DFT results

stannite Cu₂CdGeS₄
functional: r²SCAN
calculated band gap: 0.74 eV
lab value: Cu2CdGeS4 (orthorhombic, Pmn21): band gap 2.05 eV